Calculated properties

We ran r2SCAN on orthorhombic Y4Ni3Zn (Pmm2, no. 25) and found that its shear modulus is 22 GPa and its Young's modulus is 60 GPa.
When tetragonal AgCuHgGeTe4 (I-4, no. 82) is calculated with r2SCAN, the shear modulus is 18 GPa and the Young's modulus is 47 GPa.
When Sr2InF7 (P21/c) is calculated with r2SCAN, the shear modulus is 36 GPa and the Young's modulus is 94 GPa.
When orthorhombic Sr2CaRh (Cmcm, no. 63) is calculated with r2SCAN+rVV10, the shear modulus is 13 GPa and the Young's modulus is 32 GPa.